{"compound": "tetragonal TiNb₂B₂", "space_group": "No. 127", "method": "r2SCAN", "shear modulus G [GPa]": 159, "modulus of elasticity in tension [GPa]": 387, "Poisson's ratio σ": 0.22, "crystallographic density D_x [g/cc]": 6.90, "incompressibility K [GPa]": 228, "Ranganathan–Ostoja-Starzewski anisotropy index": 0.07}